Simulation summary

r²SCAN-D4//ωB97X-D3(BJ) predicts that dissociative ionization of gaseous Ti(SH) to Ti + SH⁺ + 2 e⁻ by electron impact (remark: not checked against measurements; a ground state's spin is unsure) has a 0 K thermochemical threshold energy of 14.28 eV. r²SCAN-D4//ωB97X-D3(BJ) predicts that the gas-phase dissociative electron attachment e⁻ + Ru(PhEt)(cod) → Ru(PhEt)⁻ + cod (PhEt: ethylbenzene, cod: 1,5-cyclooctadiene) (remark: not checked against measurements) has a 0 K thermochemical threshold energy of 3.24 eV. r²SCAN+rVV10 on rescaled rev-vdW-DF2 geometries predicts that Mo in place of one Si atom in the top plane of the Si-terminated C49-TiSi2(021) surface (axes a < c < b) (remark: the same calculation in rev-vdW-DF2 missed its lab check on pure metals; the real surface would probably be partly covered by its own adatoms; metastable, as the impurity lies lower away from the site) has a Mo_Si defect formation energy with chemical potentials from solid Mo and solid Si of 2.04 eV and an energy change on moving the impurity to this site from an equivalent site 5.4 Å below the surface of 0.55 eV. ωB97X-D3(BJ) predicts that a reaction intermediate of Pt(CH3)2 + Si2H6 → Pt(SiH3)2(CH3)2 (oxidative addition, gas phase) (spin singlet, original and newly formed bonds coexisting) has a relative entropy at 298 K and 1 bar (vs. separated reactants) of -171.0 J/(mol K), a length of the shorter additional bond between the reactants (Pt-H) of 1.77 angstrom, a Mayer BO (Pt-H, shorter additional reactant–reactant bond) of 0.32, a platinum–hydrogen interatomic distance (longer additional reactant–reactant bond) of 1.78 angstrom, a Mayer bond order of the longer additional Pt-H bond between the two reactants of 0.32 and a Hirshfeld charge of the first reactant fragment of -0.04 e.